Calculations on interstitial Pt in stibnite Sb2S3 (Pnma) (in the growth that favours it most, with chemical potentials relative to the elements of -0.8 eV for Pt) with r2SCAN+rVV10 with HSE06 band edges (remark: a lower state may be missing; not checked against measurements) yield a formation energy with Fermi level at valence band top (charge -2) of 3.70 eV and a formation energy with Fermi level in mid gap of 1.34 eV. Calculations on interstitial Si in Ga3AlP4 (P-43m) (an ordered alloy, in the growth that favours it most, with chemical potentials relative to the elements of 0 eV for Si) with r2SCAN with HSE06 band edges (remark: a lower state may be missing; not checked against measurements) yield a formation energy with Fermi level at valence band top (charge +2) of 2.32 eV, a formation energy with Fermi level at valence band top (charge +1) of 3.74 eV and a formation energy with Fermi level at valence band top (charge -1) of 6.52 eV. Calculations on interstitial W in rutile MgF2 (P42/mnm) (with the pure elements as reservoirs) with HSE06 (remark: a lower state may be missing; a hybrid suits this metal reservoir poorly; not checked against measurements) yield a formation energy with Fermi level at valence band top (charge 0) of 12.55 eV, a formation energy with Fermi level at valence band top (charge -1) of 20.73 eV and a formation energy with Fermi level at valence band top (charge -2) of 30.08 eV. Calculations on a P<sub>Se</sub> center in MgZnSe<sub>2</sub> (P-4m2, #115) (ordered structure, atoms exchanged with the bulk elements) with HSE06 (remark: not checked against measurements) yield a formation energy with Fermi level at valence band top (charge -1) of 3.74 eV. With r2SCAN+rVV10 with HSE06 band edges + a hydrogenic model with r2SCAN's band mass, we obtain for a Te<sub>P</sub> center in In<sub>4</sub>AsP<sub>3</sub> (P-43m, #215) (chemically ordered alloy, growth conditions giving the lowest formation energy, Δμ(Te) = -0.88 eV, Δμ(P) = -0.7 eV with respect to elemental Te and P) (remark: not checked against measurements) a formation energy with Fermi level at valence band top (charge 0) of 0.55 eV. Calculations on an Au<sub>i</sub> center in rhombohedral BaTiO<sub>3</sub> (R3m, #160) (best-case growth conditions for incorporation, μ_Au = 0 eV with the elemental standard state as zero) with r2SCAN with HSE06 band edges (remark: a lower state may be missing; the defect may not keep this charge in a larger cell; not checked against measurements) yield a formation energy with Fermi level at valence band top (charge +4) of -0.11 eV. Calculations on a Cl<sub>i</sub> center in YAG (Y<sub>3</sub>Al<sub>5</sub>O<sub>12</sub>) (Ia-3d, #230) (best-case growth conditions for incorporation, μ_Cl = -1.2 eV with the elemental standard state as zero) with r2SCAN with HSE06 band edges (remark: a lower state may be missing; the guest may have taken a host atom's site; not checked against measurements) yield a formation energy with Fermi level at valence band top (charge +2) of 2.76 eV and a formation energy with Fermi level at valence band top (charge 0) of 6.36 eV. With r2SCAN+rVV10 with HSE06 band edges + a hydrogenic model with r2SCAN's band mass, we obtain for Ca on Sb's site in BiSbTe3 (P2/m) (an ordered alloy, in the growth that favours it most, with chemical potentials relative to the elements of -3.83 eV for Ca and -0.33 eV for Sb) (remark: an unsure finite-size correction; not checked against measurements) a formation energy with Fermi level at valence band top (charge 0) of 0.54 eV. With r2SCAN with HSE06 band edges, we obtain for Pb on Zn's site in zinc-blende ZnS (F-43m) (in the growth that favours it most, with chemical potentials relative to the elements of -1.32 eV for Pb and -1.97 eV for Zn) (remark: not checked against measurements) a formation energy with Fermi level at valence band top (charge +2) of -0.10 eV, a formation energy with Fermi level at valence band top (charge +1) of 0.45 eV, a formation energy with Fermi level at valence band top (charge 0) of 1.64 eV and a formation energy with Fermi level in mid gap of 1.64 eV. Calculations on a Ca<sub>Dy</sub> center in C-type Dy<sub>2</sub>O<sub>3</sub> (8a site, 6-fold coordinated by O, average neighbour distance 2.28 Å, with elemental reservoirs) with HSE06 (remark: the guest's 4f shell is frozen; not checked against measurements) yield a formation energy with Fermi level at valence band top (charge +1) of 3.66 eV. Calculations on interstitial Cu in α-NbO2 (I41/a) (in the growth that favours it most, with chemical potentials relative to the elements of 0 eV for Cu) with r2SCAN with HSE06 band edges (remark: not converged with the cell's size; a lower state may be missing; not checked against measurements) yield a formation energy with Fermi level at valence band top (charge +1) of 2.15 eV. Calculations on Ni on Sn's site in Zn2SnO4 (P4122) (in the growth that favours it most, with chemical potentials relative to the elements of -1.42 eV for Ni and -3.41 eV for Sn) with r2SCAN with HSE06 band edges (remark: a lower state may be missing; not checked against measurements) yield a formation energy with Fermi level at valence band top (charge +2) of 0.34 eV. Calculations on a Sc<sub>B</sub> center in BN (F-43m, #216) (best-case growth conditions for incorporation, μ_Sc = -2.06 eV and μ_B = -0.33 eV with the elemental standard states as zero) with r2SCAN with HSE06 band edges (remark: not converged with the cell's size; the defect may not keep this charge in a larger cell; not checked against measurements) yield a formation energy with Fermi level at valence band top (charge -1) of 14.11 eV. With r2SCAN with HSE06 band edges, we obtain for a Rh<sub>Mg</sub> center in MgZn<sub>3</sub>Se<sub>4</sub> (P-43m, #215) (chemically ordered alloy, growth conditions giving the lowest formation energy, Δμ(Rh) = -0.02 eV, Δμ(Mg) = -2.1 eV with respect to elemental Rh and Mg) (remark: the defect may not keep this charge in a larger cell; an unsure finite-size correction; not checked against measurements) a formation energy with Fermi level at valence band top (charge +3) of 0.71 eV. Calculations on an Au<sub>i</sub> center in trigonal Te (P3<sub>1</sub>21, #152) (with Δμ_Au = 0 eV relative to the elemental phase) with r2SCAN+rVV10 with HSE06 band edges (remark: an unsure finite-size correction; a lower state may be missing; not checked against measurements) yield a formation energy with Fermi level at valence band top (charge +1) of 0.74 eV and a formation energy with Fermi level in mid gap of 1.05 eV. With r2SCAN+rVV10 with HSE06 band edges, we obtain for Rh on As's site in monoclinic As2Se3 (P21/c) (on the 4e site with 3 Se neighbours at a mean 2.42 Å, in the growth that favours it most, with chemical potentials relative to the elements of -1.73 eV for Rh and -0.34 eV for As) (remark: not checked against measurements) a formation energy with Fermi level at valence band top (charge +2) of 1.75 eV, a formation energy with Fermi level at valence band top (charge 0) of 1.89 eV, a formation energy with Fermi level at valence band top (charge -1) of 3.32 eV, a formation energy with Fermi level at valence band top (charge -2) of 5.11 eV, a formation energy with Fermi level at valence band top (charge -3) of 6.89 eV and a formation energy with Fermi level in mid gap of 1.89 eV. Calculations on a Re<sub>Zn</sub> center in MgZnO<sub>2</sub> (Pmc2<sub>1</sub>, #26) (ordered structure, atoms exchanged with the bulk elements) with HSE06 (remark: a hybrid suits this metal reservoir poorly; not checked against measurements) yield a formation energy with Fermi level at valence band top (charge 0) of 5.39 eV. With r2SCAN+rVV10 with HSE06 band edges, we obtain for a Re<sub>Sb</sub> center in rhombohedral Sb<sub>2</sub>Te<sub>3</sub> (R-3m, #166) (best-case growth conditions for incorporation, μ_Re = -0.07 eV and μ_Sb = 0 eV with the elemental standard states as zero) (remark: an unsure finite-size correction; the defect may not keep this charge in a larger cell; not checked against measurements) a formation energy with Fermi level at valence band top (charge +3) of 1.97 eV and a formation energy with Fermi level at valence band top (charge -2) of 2.70 eV. With r2SCAN with HSE06 band edges, we obtain for interstitial Mn in zinc-blende ZnSe (F-43m) (in the growth that favours it most, with chemical potentials relative to the elements of -0.38 eV for Mn) (remark: a lower state may be missing; not checked against measurements) a formation energy with Fermi level at valence band top (charge +2) of -1.02 eV, a formation energy with Fermi level at valence band top (charge +1) of 0.78 eV and a formation energy with Fermi level in mid gap of 1.40 eV.